DFT results

We ran r²SCAN on Pr2 Sc1 Si2(310) (#127) and found that its E_surf is 1.2 J/m^2.
We ran r²SCAN on the (113) surface of Sr(N3)2 (Fddd) and found that its E_surf is 0.3 J/m^2.
When Al1 Mn3 Nb2(11-20) (#194) is calculated with r²SCAN, the E_surf is 2.3 J/m^2.
We ran GGA-PBEsol on O1 Ti4 Zn2(001) (#12) and found that its E_surf is 1.9 J/m^2.